Within PET-OMAD-S (machine-learned potential), Cd8S6SeTe [R3m] (-2% uniaxial strain along [0001]) is found to have a ΔE vs. the undeformed cell of 2.065 meV/atom and a uniaxial normal stress (compression negative) of -1.252 GPa.
Ca2CdIBr5 [Cm] (+1.2% uniaxial strain along [010]) was studied in r²SCAN+D3(BJ), where its ΔE vs. the undeformed cell equals 0.527 meV/atom and its uniaxial normal stress (compression negative) equals 0.435 GPa.
Hg5SSeTe3 [R3m, No. 160] (-2% uniaxial strain parallel to [0001]) was studied in PBEsol, where its ΔE vs. the undeformed cell equals 2.209 meV/atom and its uniaxial normal stress (compression negative) equals -1.121 GPa.
Within CHGNet 0.3.0 (machine-learned potential), SnGeSi6 [Pm, No. 6] (+2.25% shear, axes [100] and [001]) is found to have a ΔE vs. the undeformed cell of 0.372 meV/atom and a shear stress component of 0.254 GPa.
Within LDA, tetradymite-type Bi2Se2Te ((0001) plane strained biaxially by +0.75%) is found to have a ΔE vs. the undeformed cell of 0.756 meV/atom and an average in-plane stress (tensile positive) of 0.577 GPa.
AlSb [P42/mnm, No. 136] (-1.5% axial strain along [110] at fixed cross-section) was studied in PBEsol, where its ΔE vs. the undeformed cell equals 1.561 meV/atom and its uniaxial normal stress (compression negative) equals -1.032 GPa.
Within mBEEF, rutile SnO2 (-4.5% uniaxial strain parallel to [110]) is found to have a ΔE vs. the undeformed cell of 35.93 meV/atom and a uniaxial normal stress (compression negative) of -20.66 GPa.
ZnN6 [P21/c, No. 14] (+0.75% uniaxial strain parallel to [010]) was studied in r²SCAN+D3(BJ), where its ΔE vs. the undeformed cell equals 0.041 meV/atom and its uniaxial normal stress (compression negative) equals 0.145 GPa.
Within WC, InSb (-1.2% uniaxial strain parallel to [001]) is found to have a ΔE vs. the undeformed cell of 0.512 meV/atom and a uniaxial normal stress (compression negative) of -0.383 GPa.
Within rev-vdW-DF2, LiScNiSi [F-43m, No. 216] ((001) plane strained biaxially by -1.2%) is found to have a ΔE vs. the undeformed cell of 2.597 meV/atom and an average in-plane stress (tensile positive) of -2.600 GPa.
Within PBEsol, Ra2LaSbO6 [R-3] (-0.75% uniaxial strain along [11-20]) is found to have a ΔE vs. the undeformed cell of 0.396 meV/atom and a uniaxial normal stress (compression negative) of -1.014 GPa.
Within PBEsol+D3, LaFClI [R3m, No. 160] ((0001) plane strained biaxially by -0.75%) is found to have a ΔE vs. the undeformed cell of 1.226 meV/atom and an average in-plane stress (tensile positive) of -1.042 GPa.
Within MACE-MPA-0 (machine-learned potential), AgAlSiS4 [I-4] (-0.5% biaxial strain in the (001) plane) is found to have a ΔE vs. the undeformed cell of 0.145 meV/atom and an average in-plane stress (tensile positive) of -0.203 GPa.
zinc-blende AlP ((111) plane strained biaxially by -0.8%) was studied in LDA, where its ΔE vs. the undeformed cell equals 1.579 meV/atom and its average in-plane stress (tensile positive) equals -1.580 GPa.
Within PBEsol, ScGa2AlN4 [P-42m, No. 111] ((100) plane strained biaxially by -0.8%) is found to have a ΔE vs. the undeformed cell of 1.077 meV/atom and an average in-plane stress (tensile positive) of -1.625 GPa.
In6WO12 [R-3, No. 148] (-3.6% axial strain along [0001] at fixed cross-section) was studied in PBEsol, where its ΔE vs. the undeformed cell equals 15.12 meV/atom and its uniaxial normal stress (compression negative) equals -11.41 GPa.